Computed values

| formula | case | method | remark | thermodynamic threshold energy at 0 K [eV] |
|---|---|---|---|---|
| the gas-phase dissociative electron attachment e⁻ + SnCl2(OtBu) → SnCl(OtBu)⁻ + Cl | - | B2GP-PLYP-D3(BJ)//ωB97X-D3(BJ) | not checked against measurements | 0.69 |
| gas-phase DEA pathway from NFCl₂ to Cl plus a NFCl⁻ ion consisting of weakly bound subunits | - | PBE0-D3(BJ)//ωB97X-D3(BJ) | not checked against measurements; a ground state's spin is unsure | -0.17 |
| gas-phase dissociative electron attachment e⁻ + GeMe2(CF3) → GeMe2⁻ + CF3 | - | r2SCAN-D4//ωB97X-D3(BJ) | not checked against measurements | 1.45 |
| gas-phase ion-pair dissociation e⁻ + MoO₂(OH)₂ → MoO(OH)₂⁺ + O⁻ + e⁻ | - | PBE0-D3(BJ)//ωB97X-D3(BJ) | not checked against measurements | 12.94 |
| gas-phase DEA channel LaCl₃(OH₂) + e⁻ → LaCl₃⁻ + H₂O | - | ωB97M-V//ωB97X-D3(BJ) | not checked against measurements | -0.34 |
| dissociative electron attachment to gas-phase GaCl(OH) yielding Cl⁻ and Ga(OH) | - | PBE0-D3(BJ)//ωB97X-D3(BJ) | not checked against measurements | -1.29 |
| gas-phase dissociative ionization e⁻ + nPrNH2 → CH3CH2CH2NH⁺ (rearranged) + H + 2 e⁻ | parent molecule: propylamine | B2GP-PLYP-D3(BJ)//ωB97X-D3(BJ) | this method's mean absolute error is over its lab check's limit | 9.30 |
| gas-phase dipolar dissociation e⁻ + S₂F₁₀ → SF₅⁺ + SF₅⁻ + e⁻ | parent molecule: disulfur decafluoride | ωB97M-V//ωB97X-D3(BJ) | not checked against measurements | 7.12 |